Computed values

r2SCAN meta-GGA run on KMnSe2 (R-3m, rhombohedral) finished: net magnetic moment = 0.00 μB per atom
DFT (PBEsol) run on MoTc2Ga (Fm-3m, cubic) finished: net magnetic moment = 0.00 μB per atom
r2SCAN meta-GGA run on W8CuAl5 (P4/mmm, tetragonal) finished: net magnetic moment = 0.00 μB per atom
r2SCAN meta-GGA run on KHg2F6 (R32, rhombohedral) finished: net magnetic moment = 0.00 μB per atom
r2SCAN meta-GGA run on O3-NaScO2 (R-3m, rhombohedral) finished: net magnetic moment = 0.00 μB per atom
PBE0 run on Li6TaTe4I3 (R3, rhombohedral) finished: net magnetic moment = 0.00 μB per atom
r2SCAN meta-GGA run on Th2S3 (Pnma) (remark: the magnetic order is undecided) finished: net magnetic moment = 0.06 μB per atom
r2SCAN+rVV10 run on Li8(NO3)6(O2) (P21/c, monoclinic) finished: net magnetic moment = 0.00 μB per atom
r2SCAN meta-GGA run on Lu2Zr4O11 (Cm, monoclinic) finished: net magnetic moment = 0.00 μB per atom
HSE06 hybrid DFT run on Hf2GeO6 (P42/mnm, tetragonal) finished: net magnetic moment = 0.00 μB per atom
r2SCAN+rVV10 run on Ag2GeO3 (P42/n, tetragonal) finished: net magnetic moment = 0.00 μB per atom
r2SCAN meta-GGA run on TiWB4 (Immm, orthorhombic) finished: net magnetic moment = 0.00 μB per atom
r2SCAN meta-GGA run on TlCuCd2As2Se6 (I-42m) finished: net magnetic moment = 0.00 μB per atom
r2SCAN+rVV10 run on Zr10Ir9AuGe2Sb8 (Cm, monoclinic) finished: net magnetic moment = 0.00 μB per atom
r2SCAN meta-GGA run on KGeB3 (Cmcm, orthorhombic) finished: net magnetic moment = 0.00 μB per atom
r2SCAN+rVV10 run on Cd4Sb3As (P21, monoclinic) finished: net magnetic moment = 0.00 μB per atom
vdW-DF3-opt2 run on BeRe2O8 (P-3m1, trigonal) finished: net magnetic moment = 0.00 μB per atom
r2SCAN meta-GGA run on NaCa2C6S2 (P21/m, monoclinic) finished: net magnetic moment = 0.00 μB per atom
r2SCAN+rVV10 run on LuHfPO2 (P3m1, trigonal) finished: net magnetic moment = 0.00 μB per atom
HSE06+D3 run on α-PtO2 (P63mc, hexagonal) finished: net magnetic moment = 0.00 μB per atom
DFT (PBEsol) run on HfTiN2 (I41/amd, tetragonal) finished: net magnetic moment = 0.00 μB per atom
r2SCAN meta-GGA run on Hf4ZrAl3C7 (P3m1, trigonal) finished: net magnetic moment = 0.00 μB per atom
r2SCAN+rVV10 run on MgSn3Se4S2Cl2 (P-3m1, trigonal) finished: net magnetic moment = 0.00 μB per atom
r2SCAN meta-GGA run on thallium leucite (TlAlSi2O6) finished: net magnetic moment = 0.00 μB per atom
r2SCAN meta-GGA run on Ho5YN4 (P-3m1, trigonal) (remark: 4f moments left out; the magnetic order is undecided) finished: net magnetic moment = 0.11 μB per atom
r2SCAN meta-GGA run on MgAlB4 (Immm) finished: net magnetic moment = 0.00 μB per atom
HSE06+D3 run on InAlTe2 (I-42d) finished: net magnetic moment = 0.00 μB per atom
r2SCAN meta-GGA run on Li2SrMgF6 (R3, rhombohedral) finished: net magnetic moment = 0.00 μB per atom
DFT (PBEsol) run on Zr2Mo3Tc4Pb (P4/mmm, tetragonal) finished: net magnetic moment = 0.00 μB per atom
r2SCAN meta-GGA run on GdMnNi2Cu2 (Cmmm) finished: net magnetic moment = 0.55 μB per atom
r2SCAN meta-GGA run on AlSi2C2N (Pmn21, orthorhombic) finished: net magnetic moment = 0.00 μB per atom
r2SCAN+U+rVV10 run on CoAl(BO3)2 (R-3, rhombohedral) finished: net magnetic moment = 0.00 μB per atom